Calculated properties

At the HSE06 hybrid DFT level, orthorhombic TiO2(010) (space group Pnma, orthorhombic) (3.8 Å film) shows a CBM depth below vacuum of 3.70 eV. Experimentally, TiO2 (phase not stated) has an electron affinity of 4.1 eV (from conduction band minimum versus vacuum).